Simulation summary

When BaLaBr5 (P2_1/m) is calculated with r2SCAN+rVV10, the net magnetic moment μ is 0.00 μB/atom.
We ran DFT (r2SCAN) on smithsonite (ZnCO3) (R-3c) and found that its ion-clamped dielectric constant (r²SCAN) is 3.24.